Calculated properties

Crystal	Case	Theory	Remark	Ni 2p3/2 core-level shift with respect to the substrate line [eV]	Ni 2p3/2 initial-state shift vs. the substrate line [eV]	Final-state term of ΔEB(Ni 2p3/2) relative to the substrate peak [eV]
clean NiSi(010) surface (indexed in Pnma with b as the shortest axis)	surface Ni atom (bonded to 4 Si, and to Cl of the adsorbate; 0.2 Å above the adsorbate-free surface's top heavy atom; one of 2 alike) beside intact adsorbed SiH2Cl2, adsorbed at a surface density of 0.89 × 10¹⁴ per cm²	r²SCAN ΔSCF on r²SCAN+rVV10 geometries	its lab check passed, but had no case like this; the thin slab distorts; the surface is metastable, as it has a lower form; at best metastable, as a reacted form is lower	-0.87	-0.82	-0.05